Computed values

Calculations on LaPdPO in P4/nmm with HSE06 yield a computed band gap of 0.00 eV. With r²SCAN, we obtain for Sc3ZrIn in C2/m, No. 12 a computed band gap of 0.00 eV.